crystal, symmetry, system, theory, remark, result
all-amorphous Al2O3-on-SiO2 stack, -, Al atom (bonded to 3 O at 1.73 to 1.87 Å and 1 Al at 2.58 Å; 1.2 Å from the defect's centre; 3.8 Å into the amorphous Al2O3 from the interface) at an O vacancy (charge 0; 4.4 Å into the amorphous Al2O3 from the interface) in a stack, HSE06 ΔSCF, atoms' shifts narrowly missed their lab check; one small model of the interface; includes a wider rearrangement of the stack; atoms move off their sites; the frozen core made Al's shifts 12% off in test molecules, Al 2p chemical shift from the average binding energy in the bulk-like region of the amorphous Al2O3 in the absence of the defect -1.01 eV
o-phase Hf0.5Zr0.5O2(100) on an amorphous Al2O3 layer, -, Al atom (bonded to 5 O at 1.80 to 1.93 Å; 0.8 Å into the amorphous Al2O3 from the interface) in a stack, PBEsol ΔSCF on HSE06 geometries, atoms' shifts narrowly missed their lab check; one small model of the interface; the alloy is an ordered stand-in; the frozen core made Al's shifts 12% off in test molecules, Al 2p BE shift (reference: mean peak position inside the amorphous Al2O3 film) -0.08 eV; initial-state (IS) term of the Al 2p core-level shift (CLS) with the mean line inside the amorphous Al2O3 taken as zero 0.17 eV; final-state contribution to the Al 2p core-level shift relative to the mean line inside the amorphous Al2O3 -0.25 eV
alpha-Al2O3, -, "substitutional Si impurity at the Al site, charge -1, atom: Al with 6 O at 1.99 to 2.05 Å and 1 Si at 2.35 Å, 2.3 Å from the defect", r²SCAN ΔSCF, "such values missed their lab check, which had only other elements", "EB(Al 2p) − EB(Al 2p, perfect crystal) -0.76 eV; initial-state term of ΔEB(Al 2p) (defective minus perfect crystal) -0.38 eV; screening contribution to the Al 2p binding-energy shift with respect to the pristine crystal -0.38 eV"
w-AlN, -, "Al antisite on the N site, charge -2, atom: Al with 5 Al at 2.22 to 2.76 Å, part of the defect", r²SCAN ΔSCF, "such values missed their lab check, which had only other elements", "EB(Al 2p) − EB(Al 2p, perfect crystal) -6.61 eV; initial-state term of ΔEB(Al 2p) (defective minus perfect crystal) -5.50 eV; screening contribution to the Al 2p binding-energy shift with respect to the pristine crystal -1.11 eV"
"metal-insulator-metal stack (amorphous Al2O3, TiN(001) electrodes, O excess of 5.2 atoms/nm²)", -, Al atom (bonded to 5 O at 1.78 to 2.09 Å; 2.1 Å from the defect's centre; 3.8 Å into the amorphous Al2O3 from the electrode's outer plane) at interstitial H (2.5 Å into the amorphous Al2O3 from the electrode's outer plane) in a stack, r²SCAN ΔSCF, "atoms' shifts narrowly missed their lab check; one small model of the interface; the stack has a lower, rebuilt form; the shift's zero is unsure by a few tenths of an eV; the frozen core made Al's shifts 12% off in test molecules", "EB(Al 2p) − ⟨EB⟩(Al 2p in defect-free amorphous Al2O3, 3–5.5 Å from the metal) 0.28 eV"
a-Al2O3/β-Ga2O3(-201), -, Al atom (bonded to 4 O at 1.74 to 1.77 Å; 4.8 Å into the amorphous Al2O3 from the interface) in a stack, r²SCAN ΔSCF on HSE06 geometries, atoms' shifts narrowly missed their lab check; one small model of the interface; the glass has partly ordered; the frozen core made Al's shifts 12% off in test molecules, Al 2p BE shift (reference: mean peak position inside the amorphous Al2O3 film) -0.35 eV
epitaxial Al0.25Ga0.75N constrained to the in-plane lattice of its GaN(0001) substrate, -, Al atom (bonded to 4 N at 1.83 to 2.29 Å; 2.7 Å from the defect's centre; 1.7 Å into the Al0.25Ga0.75N from the interface at the N face (000-1) of GaN) at an N vacancy (charge +3; 0.9 Å into the GaN from the interface at the N face (000-1) of GaN) in a stack, HSE06 ΔSCF, atoms' shifts narrowly missed their lab check; one small model of the interface; the alloy is an ordered stand-in; the frozen core made Al's shifts 12% off in test molecules, Al 2p core-level shift relative to the same atom in the defect-free structure 1.64 eV
InGaZnO4, P2/m, "native O interstitial paired with a substitutional Al impurity at the Ga site, Ga and Zn ordered in rows, charge -2, atom: Al with 5 O at 1.74 to 2.12 Å, part of the defect", PBEsol ΔSCF on r²SCAN geometries, "such values missed their lab check, which had only other elements", Al 2p core-level shift with respect to Al_Ga in the 0 charge state -0.95 eV